With optB88-vdW//r²SCAN+rVV10, we obtain for the reaction Si(nPr)(OMe)3 → Si(nPr)(OMe)2* + OMe* (Si(nPr)(OMe)3 = trimethoxy(propyl)silane) on TiN (100), bare (1.16 nm² supercell) (remark: r2SCAN+rVV10 missed its lab check on barriers; crowded by its periodic images) a barrier height measured from the adsorbed state of 0.83 eV and an apparent activation energy relative to the separated reactants of -1.30 eV.